Calculations on V3CrAl5 [Imm2, #44] with PET-OMat-S (machine-learned potential) yield an E_form of -0.13 eV per atom.